Computed values

N12 run on RbAu3Si in R3m (remark: without LO-TO splitting) finished: top optical phonon = 300 cm-1
HSE06 run on K3MgCuBiO6 in C2, no. 5 (remark: without LO-TO splitting) finished: top optical phonon = 573 cm-1
PBEsol run on L21 TiCo2Al (remark: without LO-TO splitting) finished: top optical phonon = 353 cm-1
r2SCAN run on Mn-Co-Al compound Mn2Co3Al in Cmmm, no. 65, (100) in-plane biaxial strain of +1.5% (remark: without LO-TO splitting) finished: top optical phonon = 374 cm-1
PET-OMat-S (machine-learned potential) run on In4AsP3 in Pm-3m, no. 221 (remark: without LO-TO splitting) finished: top optical phonon = 220 cm-1
PBEsol run on La-Rh-Ag compound La2Rh2Ag in P2/m, no. 10, (001) in-plane biaxial strain of +2.4% (remark: doubtful: it relaxed to a cell whose proportions differ from the given one's by over 8%; without LO-TO splitting) finished: top optical phonon = 174 cm-1
PET-OMat-S (machine-learned potential) run on Ga2Al2N3P in P3m1, no. 156, ε_biax = +1.6% in the (0001) plane, all other strains zero (remark: without LO-TO splitting) finished: top optical phonon = 694 cm-1
HSE06 run on potassium lutetium oxide KLuO2 in P63/mmc, no. 194, under +2.25% shear between [1-100] and [11-20] (remark: without LO-TO splitting) finished: top optical phonon = 509 cm-1
r2SCAN run on Mg2CdZnTe4 in Pmm2, +1.12% shear strain between [010] and [100] (remark: without LO-TO splitting) finished: top optical phonon = 264 cm-1
HSE06 run on Pt4Pd3Al in I4/mmm (remark: without LO-TO splitting) finished: top optical phonon = 258 cm-1
rVV10 run on InAlGa2TeSe3 in Cm, no. 8, ε_biax = +1.6% in the (100) plane, all other strains zero (remark: without LO-TO splitting) finished: top optical phonon = 343 cm-1
MACE-MPA-0 (machine-learned potential) run on BaCo2F6 in P-31m, +0.8% uniaxial strain along [11-20] (remark: without LO-TO splitting) finished: top optical phonon = 407 cm-1